Li2MnTiSe4 in P2/m, no. 10 / r²SCAN / electric field gradient V_zz at Mn 1.64 ×10²¹ V/m² / quadrupole asymmetry parameter for manganese 0.21 / magnitude of e²qQ/h at the Mn site 13.1 MHz / maximum manganese nuclear quadrupole resonance (NQR) frequency 3.90 MHz / electric field gradient V_zz at Ti 1.07 ×10²¹ V/m² / quadrupole asymmetry parameter for titanium 0.22